DFT results

We ran r²SCAN+rVV10 on F-adsorbed TiN(100) (θ = 16.8 F/nm², initially adsorbate-free surface) (in-plane supercell area: 0.71 nm2) (remark: a rebuilt layer, which a real surface needn't reach; the slab may be too thin) and found that its Φ is 5.76 eV and its work function shift with respect to the unmodified surface is 2.96 eV.

We ran rev-vdW-DF2 on layer of Si adatoms on the (111) surface of NiSi with mixed Ni-Si termination (periodic surface cell of 1.16 square nanometres) (remark: lies above a mixture of thinner and denser layers in rev-vdW-DF2) and found that its Φ(θ = 10.4 nm⁻²) is 4.71 eV and its average net Bader charge on each adsorbate at 10.4 nm^-2 is 0.08 e.

We ran rev-vdW-DF2 on O/ε-TaN(10-11) (atomic adlayer, N-terminated substrate) (periodic surface cell of 1.12 square nanometres) (remark: the surface itself rearranges; lies above a mixture of thinner and denser layers in rev-vdW-DF2) and found that its Φ(θ = 14.3 nm⁻²) is 6.26 eV and its average net Bader charge on each adsorbate at 14.3 nm^-2 is -1.03 e.

When a free-standing 1.21 nm thick (110) film of cubic NiAl in Pm-3m, No. 221 (6-atomic-layer slab, ordered H adsorption on the top side at a coverage of 8.6 × 10¹⁴ atoms/cm²) is calculated with r²SCAN (remark: this method missed its lab check on elements' work functions), the electron work function W, mean of the top and bottom sides is 4.58 eV.

When an inhibitor layer of C6H6 (bound by C6H6 → C6H5* + ½ H2) on W(110) (clean surface) (surface cell area 1.48 nm², 0.7 molecules nm⁻²) is calculated with r²SCAN+rVV10, the Φ is 4.45 eV.

When an adlayer of CH on Si-terminated hexagonal MoSi2(10-11) (1.07 nm² cell) is calculated with rev-vdW-DF2 (remark: the surface itself rearranges), the Φ(θ = 7.5 nm⁻²) is 3.99 eV, the average net Bader charge on each adsorbate at 7.5 nm^-2 is -1.77 e, the Φ(θ = 9.4 nm⁻²) is 3.71 eV, the average net Bader charge on each adsorbate at 9.4 nm^-2 is -1.76 e, the Φ(θ = 12.2 nm⁻²) is 4.12 eV and the average net Bader charge on each adsorbate at 12.2 nm^-2 is -1.76 e.

We ran rev-vdW-DF2 on CH on Ru(10-15) (periodic surface cell of 1.35 square nanometres) and found that its Φ(θ = 8.9 nm⁻²) is 4.36 eV, its average net Bader charge on each adsorbate at 8.9 nm^-2 is -0.51 e, its Φ(θ = 11.8 nm⁻²) is 4.12 eV, its average net Bader charge on each adsorbate at 11.8 nm^-2 is -0.49 e, its Φ(θ = 12.6 nm⁻²) is 4.02 eV and its average net Bader charge on each adsorbate at 12.6 nm^-2 is -0.47 e.

When an adlayer of SiH on Si-terminated C49-TiSi2(021) (axes a < c < b) (1.36 nm² cell) is calculated with rev-vdW-DF2, the Φ(θ = 5.9 nm⁻²) is 4.50 eV, the average net Bader charge on each adsorbate at 5.9 nm^-2 is -0.16 e, the Φ(θ = 7.4 nm⁻²) is 4.47 eV, the average net Bader charge on each adsorbate at 7.4 nm^-2 is -0.17 e, the Φ(θ = 9.6 nm⁻²) is 4.39 eV and the average net Bader charge on each adsorbate at 9.6 nm^-2 is -0.14 e.

We ran RPBE//r²SCAN+rVV10 on O-precovered Mo(110) (θ_O = 0.5 ML, 2×1, threefold hollows) after Cl adsorption to a coverage of 7.2 nm⁻² (in-plane supercell area: 1.12 nm2) (remark: a rebuilt layer, which a real surface needn't reach; r2SCAN+rVV10 missed its lab check on level shifts) and found that its Φ is 4.92 eV and its work function shift with respect to the unmodified surface is 0.02 eV.

We ran r²SCAN on a free-standing 4.12 nm thick (0001) film of WC in P-6m2 (29 atomic layers, both faces W-terminated) (remark: this method missed its lab check on elements' work functions) and found that its work function Φ is 5.13 eV.

When N-covered Al(111) at a coverage of 3.6 N atoms/nm², starting from the clean surface (in-plane supercell area: 0.83 nm2) is calculated with RPBE//r²SCAN+rVV10 (remark: a rebuilt layer, which a real surface needn't reach; r2SCAN+rVV10 missed its lab check on level shifts), the Φ is 4.17 eV and the work function shift with respect to the unmodified surface is 0.15 eV.

When an adlayer of MeCp on Al/Sc-terminated Al3Sc(111) (periodic surface cell of 2.03 square nanometres) is calculated with rev-vdW-DF2, the Φ(θ = 0.5 nm⁻²) is 4.15 eV, the average net Bader charge on each adsorbate at 0.5 nm^-2 is -0.60 e, the Φ(θ = 1.0 nm⁻²) is 3.98 eV, the average net Bader charge on each adsorbate at 1.0 nm^-2 is -0.61 e, the Φ(θ = 1.5 nm⁻²) is 3.85 eV and the average net Bader charge on each adsorbate at 1.5 nm^-2 is -0.62 e.

We ran rev-vdW-DF2 on the SiH₃ adlayer on the Si-terminated TaSi₂(10-12) surface (periodic surface cell of 1.53 square nanometres) and found that its Φ(θ = 5.2 nm⁻²) is 4.41 eV and its average net Bader charge on each adsorbate at 5.2 nm^-2 is -0.21 e.

We ran r²SCAN on a free-standing 1.64 nm diameter [100] nanowire of cubic CoSi₂ in Fm-3m, No. 225 (90 atoms per unit cell, composition Co₃₀Si₆₀) (remark: this method missed its lab check on elements' work functions; partly reconstructed from the ideal cut) and found that its work function Φ is 4.65 eV.

When atomic boron overlayer on the iridium (211) surface (periodic surface cell of 1.09 square nanometres) is calculated with rev-vdW-DF2 (remark: at best metastable in rev-vdW-DF2; lies above a mixture of thinner and denser layers in rev-vdW-DF2), the Φ(θ = 7.3 nm⁻²) is 5.67 eV and the average net Bader charge on each adsorbate at 7.3 nm^-2 is 0.21 e.

We ran rev-vdW-DF2 on an adlayer of N(CH₃)₂ on Al-terminated γ-TiAl(110) (periodic surface cell of 1.37 square nanometres) (remark: the surface itself rearranges) and found that its Φ(θ = 6.6 nm⁻²) is 3.44 eV and its average net Bader charge on each adsorbate at 6.6 nm^-2 is -0.87 e.